DFT results

* polar Pca2₁ phase of HfO2 with 3.12 cat.% Ba and compensating vacancies on 1.56% of O sites, ε = 0% (biaxial), (111) film, Hf31BaO63 SQS supercell, uniform P reversal, oxygen moving across the cation planes via a Pbcm structure: r2SCAN+rVV10 (remark: not checked against measurements) barrier height for polarization switching 158.3 meV per formula unit, energy of the switched state relative to the initial state, with the dopant sites unchanged -0.1 meV per formula unit, spontaneous polarisation along c, taken as half the switched charge 64.8 μC/cm², Ps along the film normal 37.7 μC/cm²
* adsorbate-free Rh (111) facet, Si atom (bonded to 3 Cl and Si; one of 2 alike) of intact adsorbed Si2Cl6, surface coverage 1.01 nm⁻²: RPBE ΔSCF on r2SCAN+rVV10 geometries (remark: its lab check passed, but had no case like this; at best metastable, as a reacted form is lower) silicon 2p3/2 electron binding energy below the Fermi level after calibration against a single experimental peak 102.21 eV
* amorphous InGaZnO4 generated with a cooling rate of 3 K/ps, Zn atom (bonded to 4 O; 3.88 Å from the defect) at interstitial H (charge +1; as a hydroxyl; nearest metals Ga at 2.3 Å, Zn at 2.4 Å, Zn at 2.5 Å, Ga at 2.6 Å and Zn at 3.2 Å): DFT (r2SCAN) (remark: such values missed their lab check; a learned potential made the glass) ⁶⁷Zn quadrupolar coupling constant C_Q 11.7 MHz, asymmetry ηQ of the quadrupole coupling tensor 0.41
* Li_i in amorphous ZrSiO4, EF − E_VBM = Eg/2: DFT (r2SCAN) (remark: not checked against measurements; a learned potential made the glass) ground-state charge state 1 e
* dissociative attachment process e + SnBrI3 → Br + SnI3⁻ in the gas phase: PBE0-D3(BJ)//ωB97X-D3(BJ) (remark: not checked against measurements) 0 K thermochemical limit for the reaction -0.97 eV
* Zr segregant at the coincidence interface between Cu(111) and β-Si3N4(0001), areal solute density 1/0.50 nm⁻², commensurate 9:1 surface cells, θ = 0°, ε(Si3N4) = -0.3%, -0.3%: RPBE (remark: the same calculation in r2SCAN missed its lab check; an idealized interface, with no sites tried inside the Si3N4; the conductor would break within itself first; the fracture surfaces are metastable) change in ideal work of separation per segregant atom, Rice-Wang thermodynamic model, segregant on the Cu fracture surface (negative if embrittling) 1.12 eV
* gaseous BiH2(SiH3): PBE0-D3(BJ) dipole moment 0.87 D, ε_HOMO -7.28 eV, calculated HOMO-LUMO energy gap 6.60 eV, ZPE 96.3 kJ/mol, S°(298 K) 315 J/(mol K), strongest infrared absorption peak, harmonic wavenumber 1827 1/cm
* elementary step CH2* → CH* + H* on the Si-terminated (011) surface of MnP-type RhSi (axes b < a < c): optB88-vdW//rev-vdW-DF2 (remark: the same calculation in rev-vdW-DF2 missed its lab check) activation energy from the adsorbed reactant 1.42 eV
* amorphous Al2O3 surface with an F coverage of 7.2 nm⁻², reaction Al* + F* + SiH4(g) → AlH* + SiH3F(g) at a top Al atom (originally bonded to 2 O and 2 F), in-plane supercell area: 1.11 nm2: RPBE//r2SCAN+rVV10 (remark: not checked against measurements; one patch of a glass that a learned potential made; the surface is metastable, as it has a lower form) energy of reaction for ligand uptake 0.60 eV
* the gas-phase dissociation InMe2(NC4H8) → InMe(NC4H8) + CH3, ligand: pyrrolidino: PBE0-D3(BJ)//ωB97X-D3(BJ) (remark: not checked against measurements) bond dissociation energy D_0 2.64 eV
* hydrogen loss from adsorbed SiH2Cl2 (SiH2Cl2* → SiHCl2* + H*) on the Si-terminated C54-TiSi2(111) slab carrying 3.7 preadsorbed N(CH3)2/nm², periodic surface cell of 1.36 square nanometres: r2SCAN+rVV10//rev-vdW-DF2 (remark: not checked against measurements; an adsorbed state may be short-lived; it may split as it lands; the layer rearranges into a higher form than its reference, and a lower one may exist) reaction energy with each species adsorbed separately -0.48 eV
* Hf0.5Zr0.5O2 (Pca2₁) doped with Te at 12.5% of the cation sublattice, fully relaxed, single Hf14Zr14Te4O64 SQS: DFT (r2SCAN) (remark: not checked against measurements) ε∞ (mean) 5.13
* GaAs (F-43m) with N replacing 1.56% of the As atoms (3.4×10²⁰ cm⁻³), non-SOC calculation, ordered array of neutral impurities, host at its undoped r2SCAN lattice constants: LAK on r2SCAN geometries (remark: not checked against measurements) energy of the L valley above the CBM (undoped) 0.271 eV
* beta-N4Si3, Re_Si, each chemical potential set to the energy per atom of the pure element: hybrid DFT (HSE06) (remark: a hybrid suits this metal reservoir poorly; not checked against measurements) formation energy ΔEf with the Fermi level at the center of the bandgap 6.09 eV, equilibrium charge state for a mid-gap Fermi level 0.00 e, defect formation energy at the valence band maximum (q = +2) 3.15 eV, defect formation energy at the valence band maximum (q = +1) 3.93 eV, defect formation energy at the valence band maximum (q = 0) 6.09 eV, defect formation energy at the valence band maximum (q = -1) 9.56 eV
* reaction CF2Cl(g) → CFCl(g) + F(g): CCSD(T)//ωB97X-D3(BJ) (remark: not checked against measurements) bond dissociation energy D_0 3.89 eV
* amorphous gallium zinc oxide with an atomic Ga:Zn ratio of 1:2, Zn atom (bonded to 5 O; 2.57 Å from the defect) at interstitial H (charge -1; as a hydroxyl; nearest metals Ga at 2.4 Å, Zn at 2.5 Å, Zn at 2.5 Å, Zn at 2.6 Å and Zn at 3.0 Å): HSE06 on r2SCAN geometries (remark: such values missed their lab check; a learned potential made the glass; it may ionize in a larger cell; metals trap two of the electrons, and in HSE06 such forms are almost never as stable as charge +1) ⁶⁷Zn quadrupolar coupling constant C_Q 24.0 MHz
* Re at the Σ5 (001) twist grain boundary in bcc Mo, one solute atom per 0.99 nm²: RPBE (remark: only its sign in r2SCAN was checked against measurements) Rice-Wang ΔW_sep per solute, no solute migration to a better surface site after cleavage (< 0 embrittling) 0.40 eV
* gas-phase ligand exchange between SiCl(CH3)3 and Zn(C2H5)2 to form Si(CH2CH3)(CH3)3 and Zn(C2H5)Cl: PW6B95-D3(BJ)//ωB97X-D3(BJ) (remark: not checked against measurements) singlet TS enthalpy relative to isolated reactants (T = 298 K) 118.9 kJ/mol
* pristine (010) facet of Pnma NiSi (smallest lattice constant b), surface Si atom (bonded to 4 Ni and Si, and to Cr of the adsorbate; 0.2 Å above the adsorbate-free surface's top heavy atom) beside reacted Cr(CO)6 (split into C5CrO5 (on Ni and Si) and CO (on Ni)), surface coverage 0.89 nm⁻²: r2SCAN ΔSCF on r2SCAN+rVV10 geometries (remark: its lab check passed, but had no case like this; the thin slab distorts; the surface is metastable, as it has a lower form; other products may be lower) silicon 2p3/2 electron binding energy below the Fermi level after calibration against a single experimental peak 99.46 eV, Si 2p3/2 binding energy shift relative to the substrate peak -0.10 eV, initial-state component of the Si 2p3/2 binding energy shift with respect to the substrate line 0.11 eV, final-state (screening) contribution to the Si 2p3/2 binding energy shift from the substrate line -0.21 eV
* antipolar orthorhombic (Pbca) HfO2 with La on 6.25% of the cation sites and Ta on 6.25% of the cation sites, stress-free, one quasi-random Hf28La2Ta2O64 cell: r2SCAN+rVV10 (remark: not checked against measurements) minimum pseudocubic lattice parameter 5.032 Å, middle pseudocubic lattice parameter 5.083 Å, largest of the three pseudocubic cell lengths 5.238 Å
* amorphous phosphosilicate with a 1:8 phosphorus-to-silicon atom ratio (represented by Si32P4O74), one He atom, site of lowest insertion energy in one supercell, nearest atom of the unperturbed glass 3.04 Å from its center, tightest contact He–O 3.08 Å: rev-vdW-DF2 on r2SCAN+rVV10 geometries (remark: not checked against measurements; the glass is a bond-switching model) solution energy (relative to the free gas, negative if bound) -0.08 eV
* orthorhombic GaPdY [Pnma], r2SCAN-relaxed structure, b < a < c: hybrid DFT (HSE06) specific Sharvin conductance, (001) plane 0.341 ×10¹⁵ S/m², specific Sharvin conductance, (100) plane 0.494 ×10¹⁵ S/m², specific Sharvin conductance, (010) plane 0.492 ×10¹⁵ S/m², specific Sharvin conductance, (110) plane 0.513 ×10¹⁵ S/m², specific Sharvin conductance, (101) plane 0.452 ×10¹⁵ S/m², specific Sharvin conductance, (011) plane 0.462 ×10¹⁵ S/m²
* gas-phase fragmentation of the Si(SiH3)⁻ anion to Si⁻ + SiH3: ωB97M-V//ωB97X-D3(BJ) (remark: not checked against measurements) ΔE of dissociation at 0 K 2.91 eV
* Mo(C6H6)(CO)3(s), molecular crystal, space group P21/m, Z = 2 in the primitive cell: PBE0-D4//rev-vdW-DF2 (remark: the same calculation in rev-vdW-DF2 missed its lab check on differences between like compounds; melting and decomposition are ignored; this method overstates metal-organics' vapor pressures, on average over tenfold; a very soft mode may overstate the entropy and pressure) log₁₀[p_vap(25 °C)/Pa] -1.8, log₁₀[p_vap(75 °C)/Pa] 0.7, log₁₀[p_vap(125 °C)/Pa] 2.5, log₁₀[p_vap(175 °C)/Pa] 3.9, temperature for a sublimation pressure of 1 Torr 386 K